Task: estimate the r²SCAN+rVV10 result for U(BH4)4(1 0 0) in Cmcm (terminated by 2 H over H, B, H (out of 3 H) and 2 H).
Answer: moment within spheres of topmost atoms (U) 1.58 μB

Task: estimate the r²SCAN+U result for BaNi2(AsO4)2(0001) in R-3 (terminated by half a layer of Ba over O).
Answer: moment within spheres of topmost atoms (Ni) 1.71 μB

Task: estimate the r2SCAN meta-GGA result for the (110) surface of CuZnF4 in C2/c (ending in F over half a plane of Cu and F).
Answer: moment within spheres of topmost atoms (Cu) 0.74 μB

Task: estimate the r2SCAN meta-GGA result for ZnCoPdO4(1 0 1) in Imma (terminated by half a layer of Co over Zn).
Answer: moment within spheres of topmost atoms (Pd) 0.15 μB

Task: estimate the r2SCAN meta-GGA result for the (001) surface of Nb2CoSi2 in Immm (ending in Nb over CoSi2).
Answer: moment within spheres of topmost atoms (Co) 0.24 μB

Task: estimate the r²SCAN+U result for Na2Mn3Cl8(11-23) in R-3m (terminated by 0.5 Cl (out of 2 Cl) over half a layer of Mn, 1.5 Cl (out of 2 Cl) and Cl).
Answer: moment within spheres of topmost atoms (Mn) 4.34 μB

Q: What does r2SCAN meta-GGA give for FeTe2(1 0 0) in Pa-3 (terminated by half a layer of Fe over Te)?
A: The moment within spheres of topmost atoms (Fe) is 2.83 μB.

Q: What does r2SCAN meta-GGA give for ScFeSi(1 0 1) in Pnma (terminated by ScSi over Sc)?
A: The moment within spheres of topmost atoms (Fe) is 2.52 μB.

Task: estimate the r2SCAN meta-GGA result for the (110) surface of EuAsO4 in I41/amd (ending in 2 O over EuAs).
Answer: moment within spheres of topmost atoms (Eu) 6.02 μB

Task: estimate the r²SCAN+U result for Dy2Mo2O7(1 0 0) in I4_1/a (terminated by half a layer of O over half a layer of DyMo, half a layer of O and DyMoO3) (remark: 4f moments left out).
Answer: moment within spheres of topmost atoms (Mo) 1.09 μB

Task: estimate the r2SCAN meta-GGA result for PuSn2(0 0 1) in I4_1/amd (terminated by Sn over Pu).
Answer: moment within spheres of topmost atoms (Pu) 5.23 μB

Task: estimate the r2SCAN meta-GGA result for zircon-type YbPO4(1 0 1) (terminated by Yb over 2 O).
Answer: moment within spheres of topmost atoms (Yb) 0.88 μB

Q: What does r²SCAN+U give for the (1 0 0) face of RbVO(PO4) in P2_12_12_1 (terminated by O over 2 O)?
A: The moment within spheres of topmost atoms (V) is 0.69 μB.

Q: What does r2SCAN meta-GGA give for Zr2CoH5(0 0 1) in P4/ncc (terminated by CoH (out of CoH2) over 4 H)?
A: The moment within spheres of topmost atoms (Co) is 1.32 μB.

Q: What does r²SCAN+rVV10 give for CuSb2F12(0 0 1) in P-1 (terminated by F over F and SbF)?
A: The moment within spheres of topmost atoms (Cu) is 0.80 μB.

Q: What does r2SCAN meta-GGA give for Gd4B3C4(1 1 -1) in P2/m (terminated by GdBC over Gd2BC2)?
A: The moment within spheres of topmost atoms (Gd) is 6.95 μB.